Computed values

## ZrSiO4 (zirconium silicate) (I41/amd), Ru interstitial
r²SCAN results
minimum Ru–O interatomic distance in charge state -2: 2.06 Å